Simulation summary

According to DFT (LDA), NpGa2 (#191) has a net moment of 1.11 μB per atom. At the DFT-PBEsol level, Cd4CoCu3 (#123) shows an energy of formation of 0.14 eV per atom. According to optB86b-vdW, BaAg2ZnSi (Imm2) has a density of states within about 0.4 eV of the Fermi level of 0.361 states/eV per atom. At the DFT (LDA) level, Sc3Cu2 (#164) shows a density of states within about 0.4 eV of the Fermi level of 1.210 states/eV per atom. According to DFT-r2SCAN, WPtRhCo (#28) (2 + 2 superlattice) has a density of 16.26 g/cm³, a mean distance to the nearest neighbour of 2.605 Å, a lattice constant a of 4.380 Å, a lattice constant b of 9.353 Å, a lattice constant c of 5.391 Å and a mean distance from Rh to its 12 nearest neighbours of 2.693 Å. According to DFT-r2SCAN, ordered NbCoSi0.5Ge0.5 (#26) (4 + 4 superlattice) has a density of 8.262 g/cm³, a mean distance to the nearest neighbour of 2.414 Å, a lattice constant a of 3.677 Å, a lattice constant b of 14.12 Å, a lattice constant c of 6.264 Å and a mean distance from Ge to its 9 nearest neighbours of 2.524 Å. According to DFT-PBEsol, ordered CoSi0.5Ge0.5 (#12) (2 + 2 superlattice) has a volume of 12.1 Å³ per atom. At the DFT-PBEsol level, La2CoNiCu2Si4 (P4mm) (1 + 1 superlattice) shows an energy of formation of -0.71 eV per atom.